* a Ga dangling bond (backed by three N) near the interface of SiO2 on the polar faces of Al0.25Ga0.75N, 0.6 Å into the Al0.25Ga0.75N from interface 1, the metal face, (0001), of Al0.25Ga0.75N against SiO2, total charge 0, reaction: Ga-H + H′2 → Ga-H′ + HH′: HSE (remark: one path at one site in one model; more than one step, with one saddle converged; not checked against measurements) energy of the activated complex (ref. charge-neutral passivated site alone and free H2) 0.61 eV